Q: What does DFT-r2SCAN give for the hydrogen-nitrogen pair (H_i–N_O) in tetragonal stannous oxide (charge 0, C1 but nearly Cs symmetry, local vibrational mode: the 4th highest of 4, mainly a stretch of Sn-N) (remark: its lab check passed, but had no case like this; may lie within the host's longitudinal optical band)?
A: The harmonic wavenumber is 546 cm-1 and the harmonic wavenumber (¹⁵N in place of ¹⁴N at the defect's N) is 541 cm-1.

Task: estimate the PBEsol ΔSCF on r²SCAN+rVV10 geometries result for a surface Al atom (bonded to 4 N; 0.1 Å above the adsorbate-free surface's top heavy atom) beside reacted F2 (split into 2 × F (on Al)) on bare (10-10) face of AlN (coverage = 1.08/nm2) (remark: its lab check passed, but had no case like this; other products may be lower).
Answer: core-level Al 2p3/2 binding-energy shift (relative to the substrate's own line) 0.78 eV

Q: What does optB88-vdW//rev-vdW-DF2 give for N2/Ru(0001) precovered with p-cymene at a density of 0.6 nm⁻² (1.59 nm² cell, cymene: p-cymene) (remark: the same calculation in rev-vdW-DF2 missed its lab check on clean surfaces)?
A: The adsorption energy (negative if bound) is -0.76 eV.

Task: estimate the DFT-r2SCAN result for an O atom (bonded to 3 In and 1 Zn; 3.19 Å from the defect) at an O vacancy holding one H (charge +1; as H on metal; the missing O was bonded to 2 In and 2 Zn; nearest metals Zn at 2.0 Å, In at 2.1 Å, Zn at 2.1 Å, In at 2.5 Å and Zn at 2.9 Å) in amorphous In-Zn-O with In:Zn = 1:2 (remark: not checked against measurements; a learned potential made the glass; without the cell's charged background, about 0.2 eV higher per unit of positive charge; with the core hole its sign may differ).
Answer: initial-state O 1s binding-energy shift (relative to its element's mean in the defect-free film) -0.45 eV and initial-state O 1s binding-energy shift (relative to the same atom without the defect) 0.09 eV

Q: What does rev-vdW-DF2 give for the band of the bend of CH bonded to two C (the 9th highest in wavenumber of 9 such; one mode per cell) at the reacting site after the step Si-H* + SiPh(OMe)3 → Si-SiPh(OMe)2* + MeOH on Si(100)-(2×1), with one H on each dimer atom (1.2 nm² cell) (remark: the product may have lower forms)?
A: The harmonic wavenumber is 690 cm-1.

Task: estimate the HSE06 ΔSCF on r²SCAN geometries result for the silicon-boron pair (Si_Hf–B_Si) in hafnon (hafnium orthosilicate) (charge -1, atom: B with 4 O at 1.45 to 1.57 Å, part of the defect) (remark: such values missed their lab check, which had only other elements).
Answer: core-level B 1s binding-energy shift (relative to B on Si's site at charge -1) 0.39 eV

Q: What does detailed balance with unit sticking on rev-vdW-DF2 give for CH3CHCH2 adsorbed on Al/Cu-terminated η2-CuAl(001) (axes b < c < a) (remark: this method missed its lab check on binding energies)?
A: The log10 of the desorption rate constant in s⁻¹ (200 °C) is 4.5, the log10 of the desorption rate constant in s⁻¹ (300 °C) is 6.8 and the log10 of the desorption rate constant in s⁻¹ (400 °C) is 8.3.

Task: estimate the r²SCAN+rVV10 result for a 6-atom Fe cluster on monolayer WS2 (lowest form found, unreacted with the surface) (remark: this method missed its lab check).
Answer: binding energy per atom against isolated adatoms (positive if bound) 1.19 eV, energy to detach one atom as an isolated adatom 2.02 eV, energy per atom relative to the bulk metal 2.05 eV and binding energy per atom against free atoms (positive if bound) 2.83 eV

Task: estimate the rev-vdW-DF2 on r²SCAN+rVV10 geometries result for the reaction Si-O + H2 → Si-H + H-O of one molecule with one Si-O bond in amorphous Hf2Si2O5N2 (at one 1.63 Å bond picked as typical, with the attacked Si bonded to 1 O and 3 N, and the leaving O to 2 Si at an angle of 132° to the bond) (remark: the same calculation in r2SCAN+rVV10 missed its lab check on reaction energies; a learned potential made the glass; the search is unsure in glasses with a metal; the attacked bond doesn't fully break).
Answer: reaction energy (from the free gas and the empty glass, negative if favourable) 1.73 eV

Task: estimate the DFT-PBEsol result for the band of the bend of CH bonded to two C and Ru (mixed with the C-C stretch of CH bonded to two C and Ru; the 3rd highest in wavenumber of 6 such; 2 modes per cell) at the reacting site after the step O-H* + RuCpEt(CO)2 → O-Ru(C5H5)(CO)2* + C2H6 on hydroxylated α-cristobalite SiO2(101) (single silanols, 4.9 OH/nm²) (A_cell = 1.6 nm²) (remark: not checked against measurements; the product may have lower forms).
Answer: infrared intensity (per cell, field normal to the surface) 2.3 km/mol

Task: estimate the RPBE on r²SCAN+rVV10 geometries result for a short-circuited RuO2(100)/Hf0.5Zr0.5O2(001)/RuO2(100) capacitor with a polar Pca2_1 film and O-terminated electrodes (8 cation planes thick, ordered alloy, rutile RuO2 strained to fit the film, abrupt single-domain model, polarization counted from cubic fluorite, with 1 O added for each outermost cation at its top interface) (remark: not checked against measurements; carriers spilled into the film in r2SCAN+rVV10, so barriers and fields reflect a pinned band edge, not the interface; sensitive to spin).
Answer: difference between the polarities in the two interfaces' mean electron barrier (polarized up minus down) 1.29 eV

Task: estimate the optB88-vdW on rev-vdW-DF2 geometries result for an ordered monolayer of the thiol C12H26S (R-SH → RS* + ½ H2, R = dodecyl) on bare Co(0001) (5.44 molecules per nm², 2 per cell) (remark: not checked against measurements).
Answer: reaction energy per molecule (from the uncoated surface and the gas, negative if favourable) -3.03 eV

Task: estimate the HSE06 on r²SCAN geometries result for an O atom (bonded to 3 Ga; 3.38 Å from the defect) at interstitial H (charge -1; as a hydroxyl; nearest metals Ga at 2.4 Å, Ga at 2.5 Å, Ga at 2.6 Å, Ga at 2.6 Å and Ga at 2.9 Å) in amorphous Ga-Zn-O with Ga:Zn = 5:1 (remark: such values missed their lab check; a learned potential made the glass; metals trap two of the electrons; includes a lasting rearrangement of the glass).
Answer: quadrupole coupling C_Q of ¹⁷O 5.48 MHz

Q: What does HISS give for a gallium vacancy near the interface of HfO2 with the (0001) surface of GaN (GaN (0001) Ga-face against HfO2, interface 1, 0.9 Å into GaN, site bonded to 3 N + 1 O) (remark: one site in one model; a metastable level in HSE06; includes a wider rearrangement of the stack; the same calculation in HSE06 missed its lab check)?
A: The transition level above valence band of GaN (0/-1) is 1.71 eV.

Task: estimate the r²SCAN+rVV10 result for the reaction Ti-O + NH3 → Ti-NH2 + H-O of one molecule with one Ti-O bond in amorphous TiSi2O6 network (at one 2.18 Å bond picked for a low product, with the attacked Ti bonded to 6 O, and the leaving O to 3 Ti at angles of 92° and 98° to the bond, with the molecule beside it, before it reacts) (remark: a learned potential made the glass; other bonds change too).
Answer: Bader charge of the attacked Ti 2.28 e, Bader charge of the leaving O -1.08 e, Bader charge of the molecule's N -1.25 e and Bader charge of the transferred H 0.46 e

Task: estimate the RPBE//rev-vdW-DF2 result for the dissociation of adsorbed SiH3I into adsorbed SiH3 and I on the Co/Si-terminated CoSi2(110) surface (remark: not checked against measurements).
Answer: reaction energy (each species adsorbed separately) -0.43 eV

Task: estimate the ωB97X-D3(BJ) result for the product complex of the gas-phase protolysis Nb(N(CH3)2)5 + CH3OH → Nb(N(CH3)2)4(CH3O) + HN(CH3)2 (total electron spin 0).
Answer: entropy at 298 K and 1 bar relative to the separated reactants -178.3 J/(mol K) and total Hirshfeld charge on the first reactant's atoms 0.12 e

Q: What does PBEsol ΔSCF on r²SCAN+rVV10 geometries give for a Cl atom (in BCl2; bonded to B, and to Cu of the surface) of the adsorbed product of the step BCl3 → BCl2* + Cl* on bare Cu(111) (coverage 1.14 per nm²) (remark: not checked against measurements; the product may have lower forms)?
A: The core-level Cl 2p3/2 binding-energy shift (relative to Cl bonded to B in gaseous BCl3, after adding the adsorbate-free surface's work function) is -2.84 eV.

Q: What does optB88-vdW//rev-vdW-DF2 give for the reaction CH3* → CH2* + H* on Si-terminated NbSi2(10-12) precovered with 7.8 CH3 per nm² (lateral cell area: 1.53 nm²) (remark: the same calculation in rev-vdW-DF2 missed its lab check on clean surfaces' barriers; the surface itself rearranges; the layer rearranges into a higher form than its reference, and a lower one may exist; may include a further rebuilding of the surface)?
A: The activation barrier from the adsorbed reactant is 0.68 eV and the energy of the transition state less that on the clean surface, both relative to the gas is 0.56 eV.

Q: What does harmonic transition-state theory on rev-vdW-DF2 give for N2H4* dissociation to 2 NH2* on the Mo(110) surface covered with 3.6 PF3 per nm² (lateral cell area: 1.12 nm²) (remark: this method missed its lab check on clean surfaces' barriers)?
A: The log10 of the forward rate constant in s⁻¹ (200 °C) is 9.8, the log10 of the forward rate constant in s⁻¹ (300 °C) is 10.5, the log10 of the forward rate constant in s⁻¹ (400 °C) is 10.9 and the log10 of the backward rate constant in s⁻¹ (300 °C, per site at unit coverages) is -10.8.

Q: What does r²SCAN+rVV10//rev-vdW-DF2 give for the reaction 1/2 [ScBr3]2(g) + 5/2 SiH3CH3(g) → ScSi(s) + 3/2 SiBr2(g) + 5/2 H2(g) + 5/2 CH4(g) (remark: this method missed its lab check, putting depositions too far uphill)?
A: The electronic reaction energy is 3.14 eV, the reaction free energy with each gas at 1 bar (200 °C) is 1.20 eV, the reaction free energy with each gas at 1 bar (300 °C) is 0.81 eV and the reaction free energy with each gas at 1 bar (400 °C) is 0.42 eV.

Task: estimate the r²SCAN on HSE06 geometries result for B on Mg's site next to Ti on Mg's site in MgO (Fm-3m) (charge -1, spin 1, about Cs symmetry, nucleus: B with 1 O at 1.35 Å, 1 Ti at 2.17 Å and 2 Mg at 2.51 Å, part of the defect, 2.17 Å from the atom with the most spin) (remark: the sign means little, as η is near 1).
Answer: quadrupole coupling eQVzz/h of ¹¹B -2.69 MHz

Q: What does DD-PBE0 on HSE06 geometries give for N on O's site next to S on O's site in wurtzite ZnO (P63mc) (charge +2, spin 1/2, about C1 symmetry, nucleus: Zn with 3 O at 1.91 to 1.95 Å and 1 S at 2.38 Å, 3.3 Å from the atom with the most spin)?
A: The quadrupole coupling eQVzz/h of ⁶⁷Zn is 35.8 MHz and the net spin on the atom (in its Voronoi cell) is 0.023 electrons.

Q: What does DD-PBE0 on HSE06 geometries give for the fluorine-fluorine pair (F_O–F_O) in polar orthorhombic hafnium dioxide (Pca2_1) (charge +1, spin 1/2, on the O site with 3 Hf at a mean 2.10 Å and the O site with 3 Hf at a mean 2.10 Å, about C1 symmetry, nucleus: Hf with 7 O at 2.07 to 2.25 Å, 3.18 Å from the atom with the most spin) (remark: this charge is never the stable one; the electron may be partly the host's own)?
A: The net spin on the atom (in its Voronoi cell) is 0.212 electrons.